First-principles data

r²SCAN on HSE06 geometries predicts that an oxygen substitutional on nitrogen adjacent to a germanium substitutional on silicon in β-silicon nitride (charge 0, spin 1/2, on the N site with 3 Si at a mean 1.73 Å, about Cs symmetry, nucleus: N with 2 Si at 1.72 Å and 1 Ge at 1.84 Å, 1.84 Å from the atom with the most spin) (remark: this charge is never the stable one) has a ¹⁴N nuclear quadrupole coupling constant of -1.92 MHz and a Voronoi spin population of the atom of 0.139 electrons.
r²SCAN on HSE06 geometries gives an aluminum-site vacancy in wurtzite aluminum nitride (#186) (charge -1, spin 1, about Cs symmetry, nucleus: N with 3 Al at 1.87 to 1.89 Å, with the most spin, mean of 2 alike) a ¹⁴N nuclear quadrupole coupling constant of 4.75 MHz and a Voronoi spin population of the atom of 0.725 electrons.